Simulation summary

At the DFT (r2SCAN) level, KNa2AlH6 in R3 shows a number of electrons in occupied 3p states per K atom of 6.0, an occupied K 3p band centre relative to the VBM of -13.25 eV, a number of electrons in occupied 3p states per Al atom of 2.1, an occupied Al 3p band centre relative to the VBM of -2.46 eV, a number of electrons in occupied 1s states per H atom of 1.4 and an occupied H 1s band centre relative to the VBM of -1.68 eV.
At the DFT (r2SCAN) level, AmCm3Zr4O14 in R-3m shows a local magnetic moment on Am of -5.40 μ_B.
According to r2SCAN+rVV10, CaGa2Bi2 in R-3m has a total DOS at the Fermi energy calculated with SOC of 0.07 per eV per atom.
According to DFT (r2SCAN), Li2PdAuCd4 in P4/mmm has a calculated band gap of 0.00 eV.
According to DFT (r2SCAN), Ti2NbGa3 in Cmmm has a stiffness coefficient c44 of 119 GPa, a stiffness coefficient c55 of 117 GPa and a stiffness coefficient c66 of 94.5 GPa.
At the hybrid DFT (HSE06) level, K2InTiI6 in P1 shows a calculated direct band gap of 1.82 eV and a calculated fundamental gap including spin–orbit effects of 1.71 eV.
At the r2SCAN+rVV10 level, BaGdAgSe2S in Cmcm shows a calculated band gap of 1.69 eV.
At the r2SCAN+rVV10 level, Cs2CePmSe4 in P2/m (remark: 4f levels left out) shows a hull distance of 0.0 meV per atom, a density of 5.24 g/cm3 and a M_tot (excl. Pm 4f) of 0.00 μB per formula unit.
At the DFT (r2SCAN) level, CaPtAl3 in Pnma shows an average Bader charge of Ca of 1.33 e, an average Bader charge of Pt of -4.38 e and an average Bader charge of Al of 1.02 e.
According to DFT (r2SCAN), Cr3GeN in P-42_1m has an interband contribution to ε2 at 3 eV of 12 and an interband contribution to ε2 at 5 eV of 9.4.
According to DFT (r2SCAN), TaAlGe in F222 has a reflectance trough wavelength of 410 nm and a R at the reflectance dip of 40 %.
At the DFT (r2SCAN) level, YScCu10 in Pmmm shows a hyperbolic spectral bandwidth Δ(ħω) of 0.00 eV and an avg. Im ε_inter for λ from 800 to 2500 nm of 39.
According to DFT (r2SCAN), HfPtAu in P4/nmm has an average Bader charge of Hf of 1.94 e, an average Bader charge of Pt of -1.14 e and an average Bader charge of Au of -0.79 e.
At the r2SCAN+rVV10 shifted to the HSE06 gap level, C12H7CuF5N in P-1 shows a threshold energy for direct absorption of 1 per micrometer of 3.28 eV, a calculated onset–gap separation (E_onset − E_gap) of 0.00 eV, a threshold energy for direct absorption of 10 per micrometer of 4.17 eV, an α_dir(589 nm) of 0.00 per μm and an ideal PCE at 0.5 μm absorber thickness (direct transitions only) of 1.9 %.
At the DFT (r2SCAN) level, CaMg2Ru in Cmcm shows a L* value of 81, an a* of -1, a yellowness (b*) of -1 and a C* value in CIELAB color space of 1.
At the r2SCAN+rVV10 shifted to the HSE06 gap level, K4BiPu3S8 in R-3m shows a calculated onset–gap separation (E_onset − E_gap) of 0.05 eV, a threshold energy for direct absorption of 10 per micrometer of 2.96 eV, an α_dir(589 nm) of 0.00 per μm and an ideal PCE at 0.5 μm absorber thickness (direct transitions only) of 10.1 %.